Computed values

CoPt2Ni9 in P4/mmm, +1.6% uniaxial strain along [100]; r2SCAN meta-GGA; net moment: 0.79 μB per atom